PBEsol+SOC predicts that the (100) surface of Tl2MnSiSe4 in I-42m (4.0 Å film) (remark: not the ground state; doubtful: it includes the strain energy of another functional's geometry) has a surface energy σ of 0.24 J m-2.
DFT (r2SCAN) predicts that neutral Ru on the Sr site in RuScSr₂O₆ in R3̄ (30-atom supercell) (remark: not the ground state) has a mean radial shift ⟨Δr⟩ of the defect's first neighbours (negative if inward) of 0.001 Å and a displacement d_max of the most displaced host atom of 0.524 Å.
DFT-PBEsol gives a neutral Sb-site vacancy (next to 1 Al and 3 In) in AlIn₃Sb₄ in C2 (48 atoms per supercell, pure elements as reference) (remark: doubtful) a defect formation energy of 2.26 eV.
DFT-PBEsol gives PbBa₂ in Pnma an average volume per atom of 42.6 Å3/atom.
PET-OMat-S (machine-learned potential) gives GaNi₄Fe₂Mn in Amm2 an average volume per atom of 11.4 Å3/atom.
MS-B86bl gives InHf₅ (110) in P4/mmm (4.4 Å thick) a theoretical electronic band gap of 0.00 eV.
DFT-PBEsol gives YSr₂S₃ in P3̄m1 an average volume per atom of 24.0 Å3/atom.
r2SCAN+rVV10 predicts that As-site Re (6-fold site) in As₂Se₃ in C2/m (1 of 12 replaced) (remark: doubtful) has a maximum atom-resolved spin moment of 1.275 μ_B.
DFT-PBEsol gives rocksalt CrN in Fm3̄m (remark: not the ground state) a cell parameter a of 4.051 Å. Experiment gives it a = 4.14 Å (X-ray diffraction).
DFT (LDA) gives PuOsB4 in Cmmm (remark: not the ground state) an average volume per atom of 9.8 Å3/atom.
optPBE-vdW gives GaMg₈ in I4/mmm a density of states within about 0.4 eV of the Fermi energy of 0.398 states/eV per atom.
rSCAN predicts that a neutral Ge vacancy (next to 1 C) in Ge7C in P-43m (32-atom cell, C-rich) (remark: doubtful: it includes the strain energy of another functional's geometry) has a defect formation energy of 2.22 eV.
PET-MAD-S 1.6 (machine-learned potential) predicts that ZrRhAs in F-43m has an incompressibility of 147 GPa.
DFT (LDA) predicts that SnNi₈As₂ (100) in P1̄ (8.2 Å thick) has a theoretical electronic band gap of 0.00 eV.
hybrid DFT (HSE06) gives Br substituting for S (next to 1 Cd and 3 Hg) in MgCdHg6S8 in P-42m (1 in 16) (remark: doubtful: it includes the strain energy of another functional's geometry) an energy of substitution of 0.24 eV.
r2SCAN+D3(BJ) predicts that I-site S in LaFBrI in R3m (1 of 7 replaced) has a theoretical largest Eg near the Fermi energy of 2.901 eV and a theoretical energy of the lowest unoccupied state relative to the highest occupied state of 0.400 eV.
DFT (r2SCAN) predicts that Ta₅HfC₆ in C2/m has a cell parameter a of 5.494 Å, a lattice parameter b of 9.522 Å and a c of 5.495 Å.
r2SCAN+rVV10 gives a 2D form of Ga₃In₃SSe₅ in Cm (layer count 1) (remark: doubtful) a VBM depth below vacuum of 6.10 eV.
PET-MAD-S 1.6 (machine-learned potential) gives a neutral Zn-site vacancy (site 3 of 4) in Zn₈IrMg₃ in Cm (36 atoms per supercell, pure elements as reference) (remark: doubtful: a label or description may not fit the structure that was computed) a defect formation energy of 0.19 eV.
hybrid DFT (HSE06) predicts that neutral Tl on the Rb site in Zn₂TlRbSb₂ in P3̄m1 (24-atom supercell) has a theoretical largest Eg near the Fermi energy of 1.119 eV and a theoretical energy of the lowest unoccupied state relative to the highest occupied state of 1.119 eV.
HISS predicts that Cu-site Mn in InCuMg₂S₄ in I4̄2m (1 of 4 replaced) (remark: doubtful: the moment doesn't fit the electron count, so bands are partly filled on this k-mesh) has a theoretical largest Eg near the Fermi energy of 2.483 eV, a theoretical energy of the lowest unoccupied state relative to the highest occupied state of 0.000 eV, a net μ_spin per cell of 4.25 μ_B and a maximum atom-resolved spin moment of 4.415 μ_B.
hybrid DFT (HSE06) gives InAg₃ (100) in I4/mmm (4.2 Å thick) (remark: doubtful: it includes the strain energy of another functional's geometry) a surface energy σ of 0.77 J m-2.
DFT (r2SCAN) gives Al₆In₅CdN₁₂ in Pmm2 (distant dopant pair) a minimum distance between the two cadmium atoms of 4.605 Å.
hybrid DFT (HSE06) gives CaK₂Br₄ in C2/m a shortest nearest-neighbor distance of 2.855 Å.
vdW-DF3-opt1 predicts that Ta substituting for Hf (15-fold site) in Hf5Ge3 in P63/mcm (1 in 20) has a density of states within about 0.4 eV of the Fermi energy of 0.548 states/eV per atom.
DFT (r2SCAN) predicts that In-site P in cubic InN (1 of 16 replaced) has a cell parameter a of 4.957 Å, an average nearest-neighbor distance at the 4-coordinate dopant site of 1.699 Å and an atomic volume change ΔΩ/Ω0 of -2.518 %.
OFR2 gives MnFe2ZnN in P4/mmm a density of states within about 0.4 eV of the Fermi energy of 0.751 states/eV per atom, a spin polarization near the Fermi level of -42.02 % and a maximum atom-resolved spin moment of 3.208 μ_B.
PET-OMat-S (machine-learned potential) gives Cu-site Mg in cubic Cu₃N (1 of 24 replaced) an energy of substitution of -0.69 eV.
DFT-PBEsol gives the (010) surface of ZrTiMo2C4 in C2/m (4.6 Å film) a density of states within about 0.2 eV of the Fermi energy of 0.425 states/eV per atom.
hybrid DFT (HSE06) gives SrWGaO5 in C2/c a density of states within about 0.4 eV of the Fermi energy of 0.205 states/eV per atom.
DFT (LDA) gives AuK₅Cl₄ (010) in C2/m (8.9 Å thick) a theoretical electronic band gap of 3.12 eV.
DFT-PBEsol predicts that InNb₄C₂Se (112̄0) in P6̄m2 (6.5 Å thick) has an electron work function of 3.88 eV.